DFT results

[r²SCAN] La6RuRhIr2 (R3): Rh 4d PDOS per atom integrated over occupied states = 8.4, occupied Rh 4d band center relative to the Fermi level = -2.37 eV, Ir 5d PDOS per atom integrated over occupied states = 8.0, occupied Ir 5d band center relative to the Fermi level = -2.60 eV
[r²SCAN] GeIn2La3 (#164): In 5p PDOS per atom integrated over occupied states = 1.9, occupied In 5p band center relative to the Fermi level = -1.83 eV, Ge 4s PDOS per atom integrated over occupied states = 1.4, occupied Ge 4s band center relative to the Fermi level = -8.05 eV, Ge 4p PDOS per atom integrated over occupied states = 2.8, occupied Ge 4p band center relative to the Fermi level = -1.84 eV
[r²SCAN] Au3Ba2BiSn4 (#115): Sn 5p PDOS per atom integrated over occupied states = 3.0, occupied Sn 5p band center relative to the Fermi level = -2.90 eV, Bi 6s PDOS per atom integrated over occupied states = 1.8, occupied Bi 6s band center relative to the Fermi level = -11.46 eV, Bi 6p PDOS per atom integrated over occupied states = 3.3, occupied Bi 6p band center relative to the Fermi level = -3.72 eV
[r²SCAN] Co6Ge6Zr (#191): Zr 4d PDOS per atom integrated over occupied states = 3.3, occupied Zr 4d band center relative to the Fermi level = -3.10 eV, Co 3d PDOS per atom integrated over occupied states = 8.0, occupied Co 3d band center relative to the Fermi level = -1.86 eV, Ge 4s PDOS per atom integrated over occupied states = 1.4, occupied Ge 4s band center relative to the Fermi level = -9.37 eV
[r²SCAN] LaTi2Sn (Cmcm): Sn 5s PDOS per atom integrated over occupied states = 1.4, occupied Sn 5s band center relative to the Fermi level = -7.31 eV, Sn 5p PDOS per atom integrated over occupied states = 3.2, occupied Sn 5p band center relative to the Fermi level = -1.90 eV
[r2SCAN+rVV10] KCuS (Pnma): K 3p PDOS per atom integrated over occupied states = 6.0, potassium 3p band centre (filled states only, valence band top at zero) = -13.85 eV, Cu 3d PDOS per atom integrated over occupied states = 9.7, copper 3d band centre (filled states only, valence band top at zero) = -1.87 eV, S 3p PDOS per atom integrated over occupied states = 5.1, sulfur 3p band centre (filled states only, valence band top at zero) = -2.75 eV
[r²SCAN] B3C2Y2 (#65): Y 4d PDOS per atom integrated over occupied states = 1.9, occupied Y 4d band center relative to the Fermi level = -3.37 eV, B 2p PDOS per atom integrated over occupied states = 2.4, occupied B 2p band center relative to the Fermi level = -4.90 eV, C 2p PDOS per atom integrated over occupied states = 3.4, occupied C 2p band center relative to the Fermi level = -4.69 eV
[r2SCAN+rVV10] AgAsLi2Se4 (#82): Ag 4d PDOS per atom integrated over occupied states = 9.8, silver 4d band centre (filled states only, valence band top at zero) = -3.00 eV, As 4s PDOS per atom integrated over occupied states = 1.5, arsenic 4s band centre (filled states only, valence band top at zero) = -12.37 eV, As 4p PDOS per atom integrated over occupied states = 2.8, Se 4p PDOS per atom integrated over occupied states = 4.7
[r²SCAN] Al2IrPdSr (#129): Ir 5d PDOS per atom integrated over occupied states = 8.4, occupied Ir 5d band center relative to the Fermi level = -2.59 eV, Pd 4d PDOS per atom integrated over occupied states = 9.4, occupied Pd 4d band center relative to the Fermi level = -3.66 eV, Al 3p PDOS per atom integrated over occupied states = 2.1, occupied Al 3p band center relative to the Fermi level = -3.14 eV
[r2SCAN+U] HKO7Se2V (#11): Se 4p PDOS per atom integrated over occupied states = 2.1, selenium 4p band centre (filled states only, valence band top at zero) = -5.83 eV, O 2p PDOS per atom integrated over occupied states = 4.8, oxygen 2p band centre (filled states only, valence band top at zero) = -3.71 eV
[r²SCAN] Ag5La4Ru2 (#10): Ag 4d PDOS per atom integrated over occupied states = 9.8, occupied Ag 4d band center relative to the Fermi level = -4.98 eV
[r²SCAN] AlBiO6Sb (#163): Bi 6s PDOS per atom integrated over occupied states = 1.5, occupied Bi 6s band center relative to the Fermi level = -8.83 eV, Bi 6p PDOS per atom integrated over occupied states = 1.2, occupied Bi 6p band center relative to the Fermi level = -4.76 eV, Al 3p PDOS per atom integrated over occupied states = 0.6, occupied Al 3p band center relative to the Fermi level = -4.39 eV